Computed values

monoclinic CrP₂O₈ [No. 15] / r2SCAN (remark: without LO-TO splitting) / highest optical phonon frequency at Γ 1115 cm^-1
hexagonal Sr₇H₁₂Br₂ [No. 174] / r2SCAN (remark: without LO-TO splitting) / highest optical phonon frequency at Γ 1068 cm^-1
monoclinic CaLa₃Ti₄O₁₂ [No. 6] / PBEsol+U (remark: without LO-TO splitting) / highest optical phonon frequency at Γ 698 cm^-1
In2GaF8 [C2/m] / r2SCAN (remark: has imaginary modes; without LO-TO splitting) / highest optical phonon frequency at Γ 564 cm^-1